First-principles data

SCAN+rVV10 gives InAl5PAs5 (space group P3m1) a theoretical largest gap near EF of 1.318 eV and a theoretical energy of the lowest unoccupied state relative to the highest occupied state of 1.318 eV.

AM05 predicts that Ca4Bi2O (space group I4/mmm) has a theoretical largest gap near EF of 0.744 eV and a theoretical energy of the lowest unoccupied state relative to the highest occupied state of 0.744 eV.

GW (G0W0 from HSE06) predicts that B substituting for C in monoclinic BaCO3 (space group P21/m) (1 in 8) (remark: doubtful) has a theoretical largest gap near EF of 4.066 eV.

WC gives Na_{Li} in LiSr2CuO4 (space group P4/mmm) (1-in-4 replacement) a theoretical largest gap near EF of 0.312 eV and a theoretical energy of the lowest unoccupied state relative to the highest occupied state of 0.312 eV.